rev-vdW-DF2 gives a neutral Si vacancy (site 1 of 4) in Ge11Si4C (Pm) (32-atom cell) a mean density of states in a window of roughly ±0.4 eV centred on E$_{F}$ of 0.192 states/eV per atom.
PBE predicts that a neutral nitrogen monovacancy in C1 Mo1 N1 Ta1 (P3m1, #156) (supercell of 36 atoms) has a mean density of states in a window of roughly ±0.4 eV centred on E$_{F}$ of 0.387 states/eV per atom.